Calculated properties

compound & space group & theory & V/N [Å3/atom] \\
\hline
rhombohedral intermetallic TaW6 & R-3m & r2SCAN & 16.1 \\